Simulation summary

Calculations on D019 GaTi3 with DFT-r2SCAN yield an energy of formation of -0.3 eV per atom.
With DFT-r2SCAN, we obtain for Sc2CoZn [P4/mmm] a density of 5.19 g/cm³, an energy above competing phases of -7 meV/atom, a cohesive energy of 3.94 eV/atom and a states at Fermi level of 0.51 per eV per atom.